First-principles data

At the GGA-PBE level, monoclinic GeSiO4 (space group #5) shows a formation energy per atom of -2.1 eV/atom.
According to GGA-PBE, orthorhombic Mo3WSi8 (space group #71) has a formation energy per atom of -0.4 eV/atom.
When CuP2 (P21/c) is measured, the formation enthalpy is -121 kJ/mol (298.15 K). At the GGA-PBEsol level, monoclinic copper diphosphide (CuP2) (space group #14) shows a formation energy per atom of -0.2 eV/atom.
According to r2SCAN+SOC, orthorhombic TaNbN2 (space group #44) (remark: doubtful: it includes the strain energy of another functional's geometry) has a formation energy per atom of -1.3 eV/atom.